Calculated properties

[N12-SX] NaIBr3 (space group P-1), (001) surface, 16.1 Å film: electron affinity = 4.40 eV
[DFT-HSE06] VMnTlCl6 (11-20) (space group No. 149), 12.6 Å thick: electron affinity = 4.99 eV
[SG4] RhKCs2Cl6 (space group No. 225): mean electronic relative permittivity = 3.052, long-wavelength refractive index (mean over directions) = 1.747, birefringence (extraordinary less ordinary index) = 0.000
[DFT-HSE06] NiRuWSi3 (space group No. 160): theoretical band gap = 0.43 eV
[DFT-PBEsol] Au5Al (space group P-62m), (10-10) surface, 17.2 Å film: mean distance to the nearest neighbour = 2.760 Å, distance between the film's outermost nuclei = 15.60 Å, shortest distance between two atoms = 2.645 Å
[DFT-HSE06] SnHgCu2S3Se (space group No. 8), Cl replacing Se (Cl_Se), 1 of 4 replaced: substitution energy = 0.55 eV
[PET-OMat-S (machine-learned potential)] Mo3CrV10Ti2 (space group No. 47): transverse speed of sound in a polycrystal = 1.646 km/s, elastic Debye temperature = 231.2 K
[DFT-PBEsol] Ga3Ag2RhY3 (space group No. 189): bulk modulus = 91 GPa